crystal & space group & system & method & specific surface energy [J m-2] \\
\hline
PbTi3O7 & P21/m & (100) surface, ending in half a plane of Pb over O & DFT-r2SCAN & 0.65 \\
HoCd2 & P6/mmm & (10-10) surface, ending in Cd over Ho & DFT-r2SCAN & 1.26 \\
Y6PtS5 & C2/m & (131) surface, ending in Y6PtS5 over Y6PtS5 & DFT-r2SCAN & 0.81 \\
Ba₂LuO₄ & #139 & (103)-oriented surface, outermost layer a half layer of O, subsurface Ba & DFT-r2SCAN & 0.61 \\
SbP₂O₆ & #63 & (110)-oriented surface, outermost layer SbO, subsurface O & DFT-r2SCAN & 0.44 \\
hexagonal BaVSe₃ & - & (101̄0)-oriented surface, outermost layer BaSe, subsurface 2 Se & DFT-r2SCAN & 0.29 \\
SrMnF4 & I41/a & (001) surface, ending in 2 F over SrMn & r2SCAN+U & 0.59 \\
Sn₃Te₄ & #166 & (0001)-oriented surface, outermost layer Te, subsurface Sn & r2SCAN+rVV10 & 0.17 \\
ordered Zr₀.₅Ti₀.₅Te₂ & #10 & (001)-oriented surface, outermost layer 2 Te, subsurface ZrTi & r2SCAN+rVV10 & 0.19 \\
KBiO2 & C2/c & (11-1) surface, ending in K over O & DFT-r2SCAN & 0.30 \\
Cu₂BeSiTe₄ & #121 & (102)-oriented surface, outermost layer Cu₂BeSiTe₄, subsurface Cu₂BeSiTe₄ & r2SCAN+rVV10 & 0.55 \\
α-PbO₂ & - & (001)-oriented surface, outermost layer O, subsurface Pb & DFT-r2SCAN & 1.14 \\